First-principles data

Formula & Case & Theory & Remark & Log10 of the forward rate constant in s⁻¹ (200 °C) & Log10 of the forward rate constant in s⁻¹ (300 °C) & Log10 of the forward rate constant in s⁻¹ (400 °C) & Log10 of the backward rate constant in s⁻¹ (300 °C, per site at unit coverages) \\
\hline
bond-breaking step HCOOH* → HCOO* + hydrogen adatom on molybdenum (321) with a preadsorbed CH2CHCH2 density of 2.7 nm⁻² & periodic surface cell of 1.11 square nanometres & harmonic transition-state theory on r²SCAN+rVV10//rev-vdW-DF2 & the same calculation in rev-vdW-DF2 missed its lab check on clean surfaces' barriers & 11.3 & 11.6 & 11.8 & -1.1 \\